Crystal; Space group; Theory; Remark; E_mix (ref. YZrPb and YZrSb, both P4/nmm) [meV/atom]
PbZr₂Y₂Sb; Imma; HSE06; doubtful; -3.844